{"formula": "ScNiPt4Ga2", "sg": "P4/mmm", "xc": "r2SCAN", "shortest Ni–Pt bond length [angstrom]": 2.67, "shortest Pt–Ga bond length [angstrom]": 2.67, "shortest Sc–Pt bond length [angstrom]": 2.76}
{"formula": "Ca3HfZr2N6", "sg": "C2/m", "xc": "r2SCAN", "shortest Hf–N bond length [angstrom]": 2.24, "shortest Zr–N bond length [angstrom]": 2.25, "shortest Ca–N bond length [angstrom]": 2.48}
{"formula": "Tl3PaV2S6", "sg": "C2/m", "xc": "r2SCAN", "shortest V–S bond length [angstrom]": 2.55, "shortest Pa–S bond length [angstrom]": 2.65, "shortest Tl–S bond length [angstrom]": 3.16}
{"formula": "Ba2Pt4SnBi3", "sg": "P-4m2", "xc": "r2SCAN+rVV10", "shortest Pt–Bi bond length [angstrom]": 2.74, "shortest Pt–Sn bond length [angstrom]": 2.74, "shortest Ba–Pt bond length [angstrom]": 3.58}
{"formula": "BaAu", "sg": "Fm-3m", "xc": "r2SCAN", "shortest Ba–Au bond length [angstrom]": 3.33}
{"formula": "NbCr2P", "sg": "Cmcm", "xc": "r2SCAN", "shortest Cr–P bond length [angstrom]": 2.38, "shortest Nb–P bond length [angstrom]": 2.59}
{"formula": "NaCuSc2Cl8", "sg": "P-1", "xc": "r2SCAN+rVV10", "shortest Cu–Cl bond length [angstrom]": 2.21, "shortest Sc–Cl bond length [angstrom]": 2.39, "shortest Na–Cl bond length [angstrom]": 2.63}
{"formula": "Y4Ir3Au", "sg": "P4/mmm", "xc": "r2SCAN", "shortest Y–Ir bond length [angstrom]": 2.97, "shortest Y–Au bond length [angstrom]": 3.02}